Computed values

Calculations on Ti4CoCu8Al3 (#123) with PBEsol yield a frequency of the lowest Γ-point optical mode (negative values denote imaginary frequencies) of 50.10 cm⁻¹.
With PBEsol, we obtain for K2GeCl6 (I4/m) a VRH shear modulus G of 5.58 GPa, a polycrystalline Young's modulus (Hill) of 14.85 GPa, a stiffness matrix element C11 of 26.50 GPa, a stiffness matrix element C12 of 6.36 GPa and a stiffness matrix element C13 of 11.98 GPa.
With HSE06, we obtain for HgCu3S3Te (#156) (remark: doubtful: it includes the strain energy of another functional's geometry) a formation energy of -0.06 eV atom⁻¹.
Calculations on ZnIn4P4S (#160) with HSE06 yield a calculated E_gap of 1.39 eV.